DFT results

When the strontium iron uranium oxide Sr₂FeUO₆ (P2₁/c, #14) is calculated with r2SCAN+U, the formation energy is -3.08 eV/atom. We ran r2SCAN+rVV10 on Sr2Eu2In2N (I41/amd) and found that its formation energy is -0.73 eV/atom. When the lithium nickel titanium oxide Li₂NiTiO₄ (P2/m, #10) is calculated with r2SCAN+U, the formation energy is -2.43 eV/atom. We ran r2SCAN on Ti₃CO (C2/c, #15) and found that its formation energy is -1.57 eV/atom.